DFT results

crystal & system & method & remark & surface stress along the cell's 5.11 Å edge (positive if tensile) [N/m] & surface stress perpendicular to the cell's 5.11 Å edge (positive if tensile) [N/m] & magnitude of the shear surface stress along the cell's 5.11 Å edge [N/m] \\
\hline
free-standing (011) slab of monoclinic (P21/c) Hf0.5Zr0.5O2 with 8 cation layers & alternating Hf and Zr planes, 1 HF adsorbed per 38 Å² cell on each surface & r2SCAN+rVV10 & not checked against measurements & -1.79 & 1.69 & 0.11 \\